With r²SCAN, we obtain for Ag3AsCl6 (C2/m) a net magnetic moment of 0.00 μB per atom. With r²SCAN, we obtain for hexagonal Pd6GeSi2 (P-62m, #189) a net magnetic moment of 0.00 μB per atom.